At the OFR2 level, the point defect Ag_Au (site 2 of 5) in Au₁₄ZnIn (space group P4/mmm) (1 in 28) shows an electronic DOS in a window of about ±0.4 eV centered on the Fermi energy of 0.320 states/eV per atom.

At the HSE level, the point defect Mg_Ti in dititanium carbide (Ti₂C) (space group I4₁/amd) (1 in 16) shows an electronic DOS in a window of about ±0.4 eV centered on the Fermi energy of 0.397 states/eV per atom.

At the HSE level, Ba3LiZn2Cd3Ga6 (space group C2) shows a calculated Eg of 0.00 eV.

At the rev-vdW-DF2 level, Hf2PtS2TeSe3 (space group Cm) shows a V/N of 23.8 Å³ per atom.

At the HSE level, the (100) surface of RaPo3 (space group P4/mbm) (4.1 Å film) shows an electron affinity (EA) of 3.59 eV.

According to GGA-PBEsol, the (110) surface of IrCo2Ga (space group F-43m) (4.1 Å film) (remark: doubtful) has a spin polarization ratio near the Fermi energy of -60.37 %.

According to r²SCAN, the point defect Li_Ag in Au₂Ag (space group I4/mmm) (1 in 9) has an electronic DOS in a window of about ±0.4 eV centered on the Fermi energy of 0.263 states/eV per atom.

At the GAM level, an atomically thin sheet of nickel phosphorus triselenide (NiPSe₃) (space group C2/m) (1 layer) (remark: not the ground state) shows an electronic DOS in a window of about ±0.2 eV centered on the Fermi energy of 0.455 states/eV per atom, a spin polarization ratio near the Fermi energy of -2.43 % and a highest spin moment of any atom of 1.060 μ_B.

At the HSE level, a (1 0 0) slab of BaZn₂AlGe (space group I4mm) (11.1 Å film) shows a calculated Eg of 0.00 eV.

According to HSE, Hf₂MnFe₃ (space group R3̄m) has an electronic DOS in a window of about ±0.4 eV centered on the Fermi energy of 0.311 states/eV per atom, a spin polarization ratio near the Fermi energy of 0.34 % and a highest spin moment of any atom of 3.033 μ_B.

At the r²SCAN level, the point defect Ge_Si (6-fold site) in ZrNi₆Si₄ (space group P6̄m2) (12.5% Ge) shows a lattice parameter a of 6.558 Å, a unit-cell parameter c of 3.595 Å, an average distance from the dopant site to its 6 nearest neighbors of 2.376 Å and a relative change in mean atomic volume of 1.031 %.

According to LDA, Sn₂Pt₂SSe₇ (space group Cm) has an effective mass of electrons of 0.43 m_e.